Calculations on Zn4Sn2SeS3Cl8 in P2/c with r2SCAN+rVV10 with independent particles and HSE06's gap, at long wavelengths yield a zero-frequency birefringence at the independent-particle level of 0.027 and a long-wavelength refractive index (IPA) of 2.02.